When Ni3PtSi2Ti2 [Pm] (+2.4% [001] uniaxial strain) is calculated with rSCAN, the N(E) within ~0.2 eV of E_F is 0.433 states/eV per atom. We ran PW91 on Ni3Ta [I4/mmm] (on the lattice of Ni3Fe) and found that its N(E) within ~0.2 eV of E_F is 0.336 states/eV per atom, its mean carrier speed at the Fermi energy is 4.819 10⁵ m/s and its largest atomic spin magnetic moment is 0.000 μB. We ran DFT-PBE on a 2D sheet of tantalum diselenide (TaSe2) (biaxial in-plane strain ε = +1.2%) and found that its N(E) within ~0.2 eV of E_F is 0.822 states/eV per atom, its strain energy per atom is 3.908 meV/atom and its mean in-plane 2D stress (positive = tensile) is 1.507 N/m. We ran DFT-PBEsol on NbMo [Cmmm] and found that its N(E) within ~0.2 eV of E_F is 0.605 states/eV per atom and its mean carrier speed at the Fermi energy is 7.904 10⁵ m/s. When fluorite-type titanium hydride (at p = 3 GPa) is calculated with DFT (r2SCAN), the N(E) within ~0.2 eV of E_F is 0.538 states/eV per atom and the mean carrier speed at the Fermi energy is 2.016 10⁵ m/s. When VW [Cmmm] (biaxially strained by -3% in the (001) plane) is calculated with DFT-PBEsol, the N(E) within ~0.2 eV of E_F is 0.858 states/eV per atom and the mean carrier speed at the Fermi energy is 5.137 10⁵ m/s. When α-bismuth ferrite (ε = +1.6% along [0001], all other strain components zero) is calculated with DFT-PBE (remark: not the ground state), the N(E) within ~0.2 eV of E_F is 0.597 states/eV per atom, the near-E_F spin polarization is -54.05 % and the largest atomic spin magnetic moment is 3.193 μB. As measured, unstrained BiFeO3 (perovskite, R3c) has an ordered moment of 3.7 μB (for Fe, neutron diffraction). When CoLi2MnP2 [P-4m2] (biaxially strained by +0.5% in the (001) plane) is calculated with PBE+rVV10L, the N(E) within ~0.2 eV of E_F is 0.544 states/eV per atom, the strain energy per atom is 0.359 meV/atom and the half-trace of the in-plane stress tensor (compression negative) is 0.899 GPa. When HgLiSn [P63/mmc] is calculated with WC, the N(E) within ~0.2 eV of E_F is 0.486 states/eV per atom. When IrRu [P4/mmm] is calculated with PW91, the N(E) within ~0.2 eV of E_F is 0.952 states/eV per atom and the mean carrier speed at the Fermi energy is 6.701 10⁵ m/s. When AlInNSb [R3m] (+1.5% shear deformation between [0001] and [1-100]) is calculated with DFT-PBE, the N(E) within ~0.2 eV of E_F is 0.245 states/eV per atom, the strain energy per atom is 0.339 meV/atom and the shear stress is 0.334 GPa. We ran DFT-PBEsol on HfZrTi2N4 [Cm] and found that its N(E) within ~0.2 eV of E_F is 0.393 states/eV per atom. We ran TPSS on CN3Zr4 [Cmmm] and found that its N(E) within ~0.2 eV of E_F is 0.284 states/eV per atom. We ran SCAN on rock-salt hafnium nitride (biaxially strained by +3% in the (001) plane) and found that its N(E) within ~0.2 eV of E_F is 0.298 states/eV per atom, its mean carrier speed at the Fermi energy is 10.89 10⁵ m/s, its strain energy per atom is 40.88 meV/atom and its half-trace of the in-plane stress tensor (compression negative) is 17.40 GPa. We ran DFT (LDA) on cubic AlPt3 and found that its N(E) within ~0.2 eV of E_F is 0.637 states/eV per atom and its mean carrier speed at the Fermi energy is 3.947 10⁵ m/s. When GeSi3C [Cm] (+3% biaxial strain in the (001) plane) is calculated with DFT (r2SCAN), the N(E) within ~0.2 eV of E_F is 0.032 states/eV per atom.